Computed values

* HfTa2C3 in P-3m1: DFT (PBEsol) phonon-limited resistivity at 300 K 17 μΩ cm